Calculated properties

Q: What does rVV10 give for Ge₂STe₃ (space group Cm) (at the lattice parameters of Si₂STe₃)?
A: The D(E) averaged from about 0.2 eV below to about 0.2 eV above E_F is 0.499 states/eV per atom.

Q: What does SevenNet-0+D3(BJ) (machine-learned potential) give for Sc₄AlIn₃O₁₂ (space group P-1)?
A: The G_H is 67.99 GPa, the modulus of elasticity (Hill average) is 178.5 GPa, the highest phonon frequency at q = 0 for the cell used in the calculation is 664.0 cm⁻¹, the Poisson's ratio (Hill) is 0.313, the longitudinal sound velocity v_l (polycrystalline) is 6.790 km s⁻¹ and the transverse elastic wave velocity in the polycrystal is 3.544 km s⁻¹.

Q: What does HSE give for Ir₃PtSi₄ (space group P4/mmm) (remark: doubtful: it includes the strain energy of another functional's geometry)?
A: The enthalpy of formation is -0.37 eV/atom.

Task: estimate the PET-MAD-S 1.6 (machine-learned potential) result for W₂CSi (space group Pmm2).
Answer: volume per atom 13.0 Å³ per atom

Q: What does GGA-PBEsol give for CsKSe (space group R-3m)?
A: The minimum optical phonon frequency ω_min at the Γ point (imaginary modes negative) is 38.73 cm⁻¹, the average electronic part of the relative permittivity is 3.558, the directionally averaged long-wavelength refractive index is 1.886 and the n_e − n_o is -0.019.

Task: estimate the MS-PBEl result for Ti₅Ir (space group Cmmm) (remark: doubtful: it includes the strain energy of another functional's geometry).
Answer: enthalpy of formation -0.35 eV/atom

Q: What does SevenNet-l3i5 (machine-learned potential) give for BeCdO₂ (space group P-4m2)?
A: The ΔE relative to Pmn21 is 77.23 meV atom⁻¹.

Task: estimate the r²SCAN result for KNaMgZnP2 (space group Pmm2).
Answer: total (electronic + ionic) dielectric constant 14.1